First-principles data

Crystal & Case & Method & Remark & Minimum bond distance r$_{min}$(As–Ga) [Å] & Maximum As–Ga bond length [Å] & Length of the As-Ga bond to the adsorbed species [Å] \\
\hline
bare GaAs(110) & surface As atom (bonded to 3 Ga, and to Ga of the adsorbate; 0.1 Å below the adsorbate-free surface's top heavy atom) beside intact adsorbed GaMe3, coverage 0.74 per nm² & r²SCAN+rVV10 & at best metastable, as a reacted form is lower & 2.42 & 2.49 & 2.68 \\